Calculations on Ca3SnF2 in Cmcm (+1.6% biaxial strain in the (001) plane) with r2SCAN yield a volume of 23.4 Å³ per atom. Calculations on Cu3Mg in I4/mmm with LDA yield a volume of 12.3 Å³ per atom.